Computed values

CuZn<sub>5</sub> in Cm, #8
functional: DFT (r2SCAN)
elastic modulus c<sub>11</sub>: 209 GPa
elastic modulus c<sub>12</sub>: 73.0 GPa
elastic modulus c<sub>13</sub>: 65.2 GPa
elastic modulus c<sub>22</sub>: 164 GPa
elastic modulus c<sub>23</sub>: 71.0 GPa
elastic modulus c<sub>33</sub>: 185 GPa

ZnCr<sub>2</sub>O<sub>6</sub> in C2/m, #12
functional: r2SCAN+U shifted to the HSE06 gap
n(0): 2.26
high-frequency dielectric constant ε<sub>∞</sub>: 5.10
n(589 nm): 2.41
Δn (long-wavelength limit): 0.189
birefringence Δn at 589 nm: 0.226
threshold energy for direct absorption of 1 per micrometer: 2.87 eV